{"compound": "wurtzite AlN", "space_group": "P63mc", "system": "vanadium (V, which isn't a vacancy) on Al's site, charge +1, spin 1/2, about Cs symmetry, nucleus: N with 1 V at 1.91 Å and 3 Al at 1.92 to 1.93 Å, 1.91 Å from the atom with the most spin, mean of 3 alike", "method": "r2SCAN on HSE06 geometries", "remark": "sensitive to the k-mesh", "quadrupolar coupling constant C_Q for nitrogen-14 [MHz]": -0.45, "N↑ − N↓ in the atom's Voronoi cell [electrons]": 0.007}